First-principles data

Formula	Case	Functional	Remark	Stable charge q between the valence and conduction band edges of a-In₂O₃ [e]
O vacancy in the vicinity of the a-In₂O₃/a-HfO₂ interface	0.7 Å into the amorphous HfO2 from interface 2, at a site bonded to 2 Hf + 2 In	hybrid DFT (HSE06)	one site in one model; shallow levels aren't counted; a nearby site is lower; a lower state of another sort isn't counted; a lower structure may be missing	2